Calculated properties

* Heusler Co₂MnGe, Au_Ge, 1 in 8: r²SCAN energy of substitution 2.10 eV
* LaYPd2In4 (Amm2): r²SCAN formation energy per atom -0.77 eV per atom
* cubic CuSc₅S₈ (F4̄3m), neutral Heᵢ, 28-atom cell: HSE computed widest band gap in the vicinity of the Fermi level 2.061 eV, computed energy gap between occupied and unoccupied states 2.061 eV
* monoclinic Si₄SOSe₆ (Cm): HSE06+D3 ρ_calc 3.114 g cm⁻³, avg. NN distance r_NN 2.107 Å, cell length a 11.94 Å, lattice constant b 5.601 Å, lattice parameter c 11.32 Å, interaxial angle β in the conventional cell 116.7 degrees
* tetragonal ordered Sr₀.₈Ca₀.₂Te (I4/mmm): LDA (remark: doubtful) conduction-band effective mass 0.31 m_0
* Pt4In (Imma): GGA-PBEsol volume per atom 16.0 Å3/atom
* monoclinic NbZrO₄F (C2/m): HSE ρ_calc 3.462 g cm⁻³, avg. NN distance r_NN 1.897 Å, cell length a 9.615 Å, lattice constant b 7.084 Å, lattice parameter c 8.799 Å, interaxial angle β in the conventional cell 121.2 degrees
* hexagonal Ga₃PdMg₂(101̄0) (P6₃/mmc), 4.5 Å film: GGA-PBEsol work function 3.94 eV
* hexagonal Ga₄Pd₆Y (P6̄m2), Cd_Ga (9-fold site), 1 in 12: GGA-PBEsol energy of substitution 1.64 eV
* triclinic ordered HfSSe₀.₅Te₀.₅ (P1), neutral Liᵢ, 24-atom cell: rVV10 (remark: doubtful: it relaxed to a cell whose proportions differ from the given one's by over 8%) DOS near E_F (about ±0.4 eV) 0.284 states/eV per atom
* Zr2O (Pnnm): MACE-MPA-0 (machine-learned potential) (remark: doubtful: it relaxed to a cell whose proportions differ from the given one's by over 8%) Hill shear modulus 51.71 GPa, Hill-averaged Young's modulus 141.5 GPa, c11 217.3 GPa, c12 198.3 GPa, c13 128.8 GPa, c33 262.3 GPa
* Zr3FeN (Cmcm), (110) surface, 6.2 Å film: r²SCAN avg. NN distance r_NN 2.204 Å, height difference between the highest and lowest nuclei in the film 5.078 Å, minimum distance between any two atoms 2.085 Å
* Li2CrCl4 (C2/c), neutral O interstitial, 28-atom cell: r²SCAN (remark: not the ground state) largest displacement of a host atom 1.193 Å
* Ti2Nb, (001) film, about 13 Å thick: HSE DOS near E_F (about ±0.2 eV) 1.363 states/eV per atom
* orthorhombic CoGe(1 0 0) (Pnma), 8.0 Å film: HSE (remark: doubtful: the cells may be in different spin or electronic states, so their differences needn't come from the stated change) DOS near E_F (about ±0.2 eV) 0.173 states/eV per atom
* hexagonal Al₂GaC (P6₃/mmc), Cd_Al, 1 in 36: GGA-PBEsol energy of substitution 2.40 eV
* trigonal Zn₂HgS₂Se (P3m1): r²SCAN computed direct gap E_g,dir 0.994 eV
* WMo2SSe5 (Cm), sheet, 1 layer: HSE06+D3 avg. NN distance r_NN 2.469 Å, out-of-plane distance between the outermost atoms 3.378 Å, cell length a 3.245 Å, lattice constant b 16.86 Å
* hexagonal SnCuZr(112̄0) (P6₃mc), 6.6 Å film: HSE DOS near E_F (about ±0.2 eV) 0.620 states/eV per atom
* hexagonal In₃Ir₂Sc₃ (P6̄2m): GGA-PBEsol bulk elastic modulus 110 GPa
* Pt3SeS5 (Cm): rVV10 Hill shear modulus 34.77 GPa, Hill-averaged Young's modulus 85.55 GPa, Voigt-Reuss-Hill Poisson ratio ν_VRH 0.230
* Sr2LaSc3Sn2O12 (R3): r²SCAN formation energy per atom -3.15 eV per atom
* tetragonal Al₂InIr₃ (P4/mmm), Ga_In, 1 in 4: r²SCAN cell length a 2.979 Å, lattice parameter c 9.690 Å, doped-site bond distance d_avg, averaged over the 14 nearest neighbours 2.916 Å, per-atom volume change ΔV/V_0 -1.540 %
* 211 MAX phase AlV₂C, Cu_Al, 12.5% Cu: HSE DOS near E_F (about ±0.4 eV) 0.423 states/eV per atom
* LaCoN3 (P-1), neutral N vacancy (4-fold site), 30-atom cell: GGA-PBEsol (remark: doubtful: the cell isn't fully relaxed) net μ_spin per cell 1 μB, largest local spin magnetic moment μ_spin 0.656 μB
* RbBi2 (Fd-3m), K substituting for Rb, 12.5% K: AM05 (remark: doubtful: the k-mesh, or the interpolation on it, may be too coarse) DOS near E_F (about ±0.4 eV) 0.303 states/eV per atom
* cubic IrRuTaMg (F4̄3m): r²SCAN volume per atom 15.1 Å3/atom
* Ti2NbRu6Al3 (P-3m1), Mn substituting for Nb, 1 in 4: HSE DOS near E_F (about ±0.4 eV) 0.507 states/eV per atom, spin polarization near the Fermi level 1.20 %, largest local spin magnetic moment μ_spin 3.788 μB
* YIrInGa4 (P4/mmm), neutral Ir vacancy, 28-atom cell, from the pure elements: GGA-PBEsol ΔE_f 2.50 eV
* tetragonal Zn₃Cu₂Ni(1 1 0) (P4/mmm), 3.7 Å film: GGA-PBEsol work function 4.40 eV
* orthorhombic Bi₂ZnK₄ (C222₁), Sb_Bi, 1 in 8: PET-MAD-S 1.6 (machine-learned potential) energy of substitution -0.30 eV
* orthorhombic NiRh₂Cs₂S₄(1 1 0) (Fmmm), 7.6 Å film: PBEsol+DMFT max. long-lived d moment (PM state) 0.411 μB, instantaneous d-shell moment (maximum over sites) 1.255 μB